According to MS-PBEl, Bi substituting for P in Cr6AlP [Pm-3] (1 in 4) has a density of states within about 0.4 eV of the Fermi level of 0.706 states/eV per atom.
According to DFT-r2SCAN, a neutral vanadium vacancy (Vac<sub>V</sub>) in HfVCo<sub>4</sub> [F-43m] (24-site supercell, all Δμ = 0 relative to the elemental phases) (remark: doubtful) has a defect formation energy of 1.83 eV.
At the DFT-PBEsol level, HfPd<sub>3</sub> [R-3m] shows a density of states within about 0.4 eV of the Fermi level of 0.203 states/eV per atom.
According to optPBE-vdW, La substituting for Sr (16-fold site) in Sr3Ag11 [C2/m] (1 in 6) has a density of states within about 0.4 eV of the Fermi level of 0.364 states/eV per atom.
According to r²SCAN+D3(BJ), Sb substituting for Ge in CaMgGe [P4/nmm] (1 in 8) has a substitution energy of -0.17 eV.
At the DFT-PBEsol level, the (110) surface of NaPbIrH6 [F-43m] (7.8 Å film) shows a surface energy of 0.28 J/m2.
According to DFT-r2SCAN, a neutral N vacancy (VN) (site 5 of 8) in GaAl<sub>4</sub>B<sub>3</sub>N<sub>8</sub> [Cm] (48-site supercell, all Δμ = 0 relative to the elemental phases) has a defect formation energy of 5.40 eV.
At the DFT-PBEsol level, the (001) surface of Fe2Co3Pt4 [C2/m] (15.0 Å film) shows a mean distance to the nearest neighbour of 2.518 Å, a distance between the film's outermost nuclei of 13.73 Å and a shortest distance between two atoms of 2.452 Å.
At the DFT-PBEsol level, the (10-10) face of lithium hexafluorozirconate (Li<sub>2</sub>ZrF<sub>6</sub>) [P-31m] (12.9 Å thick) shows an electron affinity of 1.98 eV.
At the PET-OMAD-S (machine-learned potential) level, Y<sub>4</sub>ScAg<sub>5</sub> [P4/mmm] shows a shear modulus (Hill average) of 27.99 GPa, a Young's modulus (Hill average) of 74.23 GPa, an elastic constant C11 of 93.89 GPa, an elastic constant C12 of 59.12 GPa, an elastic constant C13 of 58.78 GPa and an elastic constant C33 of 98.00 GPa.
According to rVV10, a neutral Mo vacancy (Vac<sub>Mo</sub>) (site 2 of 2) in VMo<sub>2</sub>NbS<sub>8</sub> [Cm] (24-atom simulation cell) (remark: doubtful: the cell, or its vacuum, may be too small for this result) has a density of states within about 0.4 eV of the Fermi level of 0.431 states/eV per atom.
According to DFT-PBEsol, Nb substituting for Zn in wurtzite ZnS [P63mc] (1 in 18) has a net spin moment of the cell of 2.926 μB and a largest spin moment on one atom of 1.501 μB.
At the DFT-r2SCAN level, Ru2CoNi2Al3 [R3m] shows a lattice constant a of 4.122 Å and a lattice constant c of 20.21 Å.
At the DFT-HSE06 level, a neutral In vacancy (VIn) in CsInBr<sub>2</sub> [C2/c] (32-atom simulation cell) shows a theoretical widest gap near the Fermi level of 2.372 eV and a theoretical gap between filled and empty levels of 0.000 eV.
At the HISS level, the (001) face of MnSe<sub>2</sub>O<sub>5</sub> [C2/c] (12.7 Å thick) shows an electron affinity of 2.39 eV.
At the DFT-r2SCAN level, Ca<sub>8</sub>Y<sub>15</sub>PbO<sub>32</sub> [R-3m] shows a largest spin moment on one atom of 0.201 μB.